- nitrided SiO2 on the (0001) and (000-1) faces of 4H-SiC, Si atom (bonded to 5 O at 1.65 to 1.74 Å; bonded to the added O; 1.9 Å into the amorphous SiO2 from the interface at the C face (000-1) of 4H-SiC) at interstitial O (charge -2; 0.6 Å into the amorphous SiO2 from the interface at the C face (000-1) of 4H-SiC) in a stack: HSE06 ΔSCF (remark: atoms' shifts narrowly missed their lab check; one small model of the interface; a lower structure may be missing; the frozen core made Si's shifts 12% too large in test molecules; includes this model's interface dipole) Si 2p binding energy minus its average over interior sites of the 4H-SiC without the defect 0.39 eV
- SiO2 on Si(110), Si atom (bonded to 3 O at 1.63 to 1.64 Å and 1 Si at 2.55 Å; 1.4 Å from the defect's centre; 4.5 Å into the amorphous SiO2 from the interface) at an O vacancy (charge 0; 5.5 Å into the amorphous SiO2 from the interface) in a stack: HSE06 ΔSCF (remark: atoms' shifts narrowly missed their lab check; one small model of the interface; the frozen core made Si's shifts 12% too large in test molecules; includes this model's interface dipole) silicon 2p core-electron binding energy relative to its average inside the Si with the defect absent 3.34 eV